According to one-shot HSE06 on r2SCAN+rVV10 orbitals and geometries, a T-phase (P42/nmc) Hf₀.₅Zr₀.₅O₂ (001) film with 6 layers of metal ions and vacuum on both sides (indexed on a 3.6 × 3.6 × 5.2 Å cell, Hf and Zr in alternate planes, with 2 NH3 taken up on each face per 26 Å² cell) (remark: not checked against measurements; it may have no barrier to the lower form; only metastable) has a surface energy per unit area (mean of both faces, relative to the crystal and free NH3 at 0 K) of 0.64 J m-2, an E_rel w.r.t. monoclinic P21/c bulk and NH₃(g) at 0 K of 297.2 meV per cation and a total-energy change on adsorption per NH₃ added to the pristine slab (negative if stabilizing) of -0.523 eV. At the transition-state theory on PBEsol with r2SCAN+rVV10's prefactor level, a single Mo adatom on Ir-substituted W(110) (Ir in 1/4 of the top layer) (remark: not checked against measurements; the added element's arrangement is assumed) shows an adatom hop rate per path along the easy diffusion direction at 25 °C of 5.2e-10 s⁻¹, an adatom hop rate per path along the easy diffusion direction at 100 °C of 1.3e-05 s⁻¹, an adatom hop rate per path along the easy diffusion direction at 250 °C of 1.2 s⁻¹ and an adatom hop rate per path along the easy diffusion direction at 400 °C of 730 s⁻¹. At the HSE06 ΔSCF on r2SCAN geometries level, an In atom (with a share of the trapped electrons; neighbours O at 2.18, 2.18, 2.27 and 2.27 Å; H at 2.28 Å; nearest metal Zn at 2.86 Å; 1.87 Å from the defect) at an O vacancy holding one H (charge -1; as H on metal; the missing O was bonded to 1 In, 1 Ga and 1 Zn; nearest metals In at 1.9 Å, Ga at 2.1 Å, Zn at 2.1 Å, Ga at 2.8 Å and Ga at 3.2 Å) in InGaZnO₄ with an amorphous structure (remark: not checked against measurements; a learned potential made the glass; it may ionize in a larger cell; metals trap two of the electrons, and in HSE06 such forms are almost never as stable as charge +1; without the cell's charged background, about 0.2 eV higher per unit of positive charge) shows an In 3d XPS binding energy shift vs. the mean over In atoms in the defect-free film of -1.14 eV. According to optB88-vdW//r2SCAN+rVV10, the reaction O-[C3H9Si]* + MoCl5 → O-MoCl4* + [C3H9Si]Cl at a full inhibitor layer of (dimethylamino)trimethylsilane (bound by SiMe3(NMe2) + H* → SiC3H9* + C2H7N; 2.0 per nm²) on β-Si3N4(0001) with 6.0 OH and 6.0 NH per nm² (1.50 nm² cell) (remark: not checked against measurements; the slab has a lower form) has a ΔE, separated reactants → adsorbed products of -0.19 eV. According to PBE0-D3(BJ)//ωB97X-D3(BJ), the gas-phase dissociative electron attachment e⁻ + WO2Me → WO2 + CH3⁻ (remark: not checked against measurements) has a thermochemical reaction threshold ΔE(0 K) of 3.51 eV. At the LAK on r2SCAN geometries level, an O atom (bonded to 2 In and 1 Zn; 2.92 Å from the defect) at interstitial H (charge -1; as a hydroxyl; nearest metals In at 2.5 Å, In at 2.8 Å, In at 2.8 Å, In at 3.1 Å and In at 3.4 Å) in amorphous oxide of In and Zn in the atomic ratio 2:1 (remark: such values missed their lab check; a learned potential made the glass; metals trap two of the electrons, and in HSE06 such forms are almost never as stable as charge +1; includes a lasting rearrangement of the glass) shows an electric quadrupole coupling constant C_Q of the O-17 nucleus of 4.77 MHz. At the BEEF-vdW on rev-vdW-DF2 geometries level, an ordered monolayer of the thiol C6H6S (R-SH → RS* + ½ H2, R = phenyl) on unmodified copper (111) (remark: this kind of calculation missed its lab check; without the metal adatoms that real thiolates bind) shows a surface coverage that minimizes the energy per molecule (out of 3.64, 4.55 and 5.21) of 3.64 molecules/nm². At the r2SCAN ΔSCF on r2SCAN+rVV10 geometries level, an O atom (in O2; bonded to O, and to As and Ga of the surface) of reacted O3 (split into O2 (on As and Ga) and O (on Ga)) on pristine GaAs(110) (coverage 0.74 per nm²) (remark: not checked against measurements; other products may be lower) shows an initial-state part of the O 1s shift (relative to O bonded to 2 O in gaseous O3) of -5.18 eV.